Computed values

| compound | case | theory | remark | result |
|---|---|---|---|---|
| amorphous indium-zinc oxide (5:1 In:Zn) | In atom (bonded to 5 O; 3.28 Å from the defect) at interstitial H (charge +1; as a hydroxyl; nearest metals In at 2.6 Å, In at 2.8 Å, In at 2.9 Å, In at 2.9 Å and In at 3.1 Å) | LAK on r²SCAN geometries | such values missed their lab check, which had only other elements; a learned potential made the glass | quadrupole coupling constant C_Q of ¹¹⁵In 317 MHz |
| amorphous oxide with a metal composition of In:Ga:Zn = 2:1:3 | In atom (bonded to 5 O; to 6 O without the defect; 2.49 Å from the defect) at an O vacancy holding two H (charge +2; as one H on metal and a hydroxyl; the missing O was bonded to 4 In; nearest metals In at 2.2 Å, In at 2.2 Å, In at 2.5 Å, Zn at 3.0 Å and In at 3.1 Å) | LAK on r²SCAN geometries | such values missed their lab check, which had only other elements; a learned potential made the glass; includes a lasting rearrangement of the glass | quadrupole coupling constant C_Q of ¹¹⁵In 267 MHz |
| amorphous oxide with a metal composition of In:Ga:Zn = 3:2:1 | In atom (bonded to 5 O; 2.45 Å from the defect) at interstitial H (charge +1; as a hydroxyl; nearest metals Zn at 2.3 Å, In at 2.4 Å, In at 2.6 Å, In at 2.7 Å and In at 3.5 Å) | HSE06 on r²SCAN geometries | such values missed their lab check, which had only other elements; a learned potential made the glass | quadrupole coupling constant C_Q of ¹¹⁵In 165 MHz |
| amorphous oxide with a metal composition of In:Ga:Zn = 1:4:1 | In atom (with a share of the trapped electrons; neighbours O at 2.20, 2.22, 2.26, 2.30 and 2.43 Å; nearest metal Ga at 2.76 Å; 2.92 Å from the defect) at interstitial H (charge -1; as a hydroxyl; nearest metals Ga at 2.4 Å, Zn at 2.4 Å, Ga at 2.5 Å, Ga at 2.5 Å and In at 2.8 Å) | LAK on r²SCAN geometries | such values missed their lab check, which had only other elements; a learned potential made the glass; metals trap two of the electrons, and in HSE06 such forms are almost never as stable as charge +1 | quadrupole coupling constant C_Q of ¹¹⁵In -251 MHz; EFG asymmetry parameter η 0.48 |
| amorphous indium-zinc oxide (1:3 In:Zn) | In atom (bonded to 6 O; to 5 O without the defect; 2.43 Å from the defect) at an O vacancy (charge +2; the missing O was bonded to 2 In and 1 Zn; nearest metals In at 2.4 Å, In at 2.4 Å, Zn at 2.7 Å, Zn at 3.0 Å and Zn at 3.4 Å) | HSE06 on r²SCAN geometries | such values missed their lab check, which had only other elements; a learned potential made the glass | quadrupole coupling constant C_Q of ¹¹⁵In 228 MHz |
| a-InGaZnO₄ (cooling rate 270 K/ps) | In atom (bonded to 6 O; 3.20 Å from the defect) at an O vacancy with one H 4.0 Å away (charge +1; as H on metal; the missing O was bonded to 1 In and 2 Zn; the metals nearest to the vacant site are Zn at 1.8 Å, In at 2.2 Å, Zn at 2.3 Å, In at 2.8 Å and Ga at 3.1 Å) | HSE06 on r²SCAN geometries | such values missed their lab check, which had only other elements; a learned potential made the glass; includes a lasting rearrangement of the glass | quadrupole coupling constant C_Q of ¹¹⁵In -116 MHz |
| amorphous In-Ga oxide (In:Ga = 3:1) | In atom (bonded to 6 O; 3.91 Å from the defect) at an O vacancy holding two H (charge 0; as two H on metals; the missing O was bonded to 3 In and 1 Ga; nearest metals In at 2.1 Å, Ga at 2.2 Å, In at 2.3 Å, In at 2.4 Å and In at 3.3 Å) | LAK on r²SCAN geometries | such values missed their lab check, which had only other elements; a learned potential made the glass | quadrupole coupling constant C_Q of ¹¹⁵In -161 MHz |
| amorphous In-Ga oxide (In:Ga = 1:1) | In atom (neighbours O at 2.13, 2.15, 2.18 and 2.31 Å; H at 1.78 Å; nearest metal Ga at 3.18 Å; 1.78 Å from the defect) at an O vacancy holding one H (charge -1; as H on metal; the missing O was bonded to 2 In and 2 Ga; nearest metals Ga at 2.3 Å, In at 2.3 Å, Ga at 2.5 Å, In at 2.7 Å and Ga at 2.8 Å) | LAK on r²SCAN geometries | such values missed their lab check, which had only other elements; a learned potential made the glass; it may ionize in a larger cell; metals trap two of the electrons, and in HSE06 such forms are almost never as stable as charge +1 | quadrupole coupling constant C_Q of ¹¹⁵In -266 MHz; EFG asymmetry parameter η 0.64 |
| amorphous In-Zn oxide (In:Zn = 2:1) | In atom (neighbours O at 2.16, 2.23, 2.24, 2.27 and 2.29 Å; H at 1.86 Å; nearest metal Zn at 3.16 Å; 1.86 Å from the defect) at an O vacancy holding one H (charge +1; as H on metal; the missing O was bonded to 2 In and 2 Zn; nearest metals Zn at 2.2 Å, Zn at 2.3 Å, In at 2.3 Å, In at 2.6 Å and In at 3.0 Å) | DFT-r2SCAN | such values missed their lab check, which had only other elements; a learned potential made the glass | quadrupole coupling constant C_Q of ¹¹⁵In -171 MHz; EFG asymmetry parameter η 0.82 |
| amorphous In2O3 | In atom (bonded to 6 O at 2.07 to 2.27 Å), defect-free, quenched sample 7 | LAK on r²SCAN geometries | such values missed their lab check, which had only other elements; a learned potential made the glass | quadrupole coupling constant C_Q of ¹¹⁵In 92 MHz |
| amorphous oxide with a metal composition of In:Ga:Zn = 1:3:2 | In atom (bonded to 5 O; 3.41 Å from the defect) at an O vacancy (charge 0; the missing O was bonded to 1 In and 2 Zn; nearest metals Zn at 1.8 Å, In at 1.8 Å, Zn at 1.8 Å, In at 3.4 Å and In at 3.4 Å) | HSE06 on r²SCAN geometries | such values missed their lab check, which had only other elements; a learned potential made the glass | quadrupole coupling constant C_Q of ¹¹⁵In 279 MHz |
| amorphous oxide with a metal composition of In:Ga:Zn = 4:1:1 | In atom (bonded to 5 O; 3.62 Å from the defect) at interstitial H (charge +1; as a hydroxyl; nearest metals Zn at 2.3 Å, Ga at 2.5 Å, In at 2.6 Å, In at 3.4 Å and In at 3.4 Å) | HSE06 on r²SCAN geometries | such values missed their lab check, which had only other elements; a learned potential made the glass; includes a lasting rearrangement of the glass | quadrupole coupling constant C_Q of ¹¹⁵In -280 MHz |